Computed values

K2NiF4-type strontium orthostannate (space group I4/mmm), (110) plane strained biaxially by -0.8% / r2SCAN / mean atomic volume: 14.8 Å³/atom
BaCr2Sb2S (space group P4/mmm) / PET-OMat-S (machine-learned potential) / elastic stiffness constant C44: 11.87 GPa
PbZnSSe (space group P3m1) / PBEsol (remark: doubtful) / average high-frequency dielectric constant: 8.518 / long-wavelength refractive index n∞ averaged over polarisation directions: 2.918
Ge3N4 (germanium nitride) (space group I-43d), (111) plane strained biaxially by -1.5% / PBE0@PBE / calculated band gap Eg: 4.28 eV
HfZrO4 (HZO) (space group Pmmn), uniaxially strained by +0.5% along [100] / AM05 / calculated band gap Eg: 4.11 eV
TaNbN2 (space group C2), -2.4% uniaxial strain along [100] / PBE / calculated minimum vertical band gap: 0.414 eV
SnSi7C8 (space group R3m), +2% uniaxial strain along [11-20], other dimensions held / PBE / electron effective mass m*: 0.42 mₑ
ZrSSe, isolated sheet, +0.8% in-plane biaxial strain / WC / electron effective mass m*: 0.43 mₑ
LaCu3Sn2 (space group P6/mmm) / PBE / formation energy per atom: -0.18 eV per atom
Ca2CoAg (space group P4/mmm) / LDA (remark: doubtful: it includes the strain energy of another functional's geometry) / formation energy per atom: 0.10 eV per atom
YGaAl2N4 (space group P-42m), uniaxially strained by +0.5% along [001] / PBEsol / calculated minimum vertical band gap: 2.510 eV
ReMo3O12 (space group Pm) / rVV10 / mean atomic volume: 12.7 Å³/atom